melt-quenched amorphous InGaZnO₄ (quench rate 270 K/ps), Zn atom (neighbours O at 1.91, 1.95 and 1.96 Å; H at 1.71 Å; nearest metal Zn at 2.81 Å; 1.71 Å from the defect) at interstitial H (charge 0; as H on metal; nearest metals Zn at 1.7 Å, Zn at 1.9 Å, In at 2.7 Å, Ga at 2.9 Å and Ga at 3.1 Å); LAK on r2SCAN geometries (remark: a learned potential made the glass; the structure isn't a minimum in HSE06; the isotropic part lacks core polarization; this form is never the stable one in HSE06); ⁶⁷Zn isotropic hyperfine parameter A_iso 0.1 MHz; smallest-magnitude principal value of the ⁶⁷Zn hyperfine tensor -6.4 MHz; principal ⁶⁷Zn hyperfine coupling constant of intermediate magnitude -13.2 MHz; ⁶⁷Zn hyperfine principal value (largest in magnitude) 20.1 MHz
4H-SiC in P63mc, 4H polytype, 300 K, relaxation-time approximation; PBEsol (partly with r2SCAN force constants) + Boltzmann transport (3- and 4-phonon and isotope scattering); phonon mean free path Λ corresponding to a normalized cumulative thermal conductivity of 10% 76 nm; phonon mean free path Λ corresponding to a normalized cumulative thermal conductivity of 50% 940 nm; phonon mean free path Λ corresponding to a normalized cumulative thermal conductivity of 90% 8200 nm
O₂ on Rh(211); detailed balance with unit sticking on optB88-vdW//rev-vdW-DF2 (remark: the same calculation in rev-vdW-DF2 missed its lab check on binding energies; some starts fell apart, so it may be short-lived); log10(k_des/s⁻¹) at 200 °C -6.9; log10(k_des/s⁻¹) at 300 °C -2.8; log10(k_des/s⁻¹) at 400 °C 0.0
Co_i in amorphous SiO₂, charge state q = +3, electron chemical potential at midgap, average over the cells' most stable sites; HSE06 on r2SCAN geometries (remark: not checked against measurements; a learned potential made the glass; charge or spin leaves the guest in some cells; an electronic state is unsure); incorporation energy relative to an isolated Co atom 3.62 eV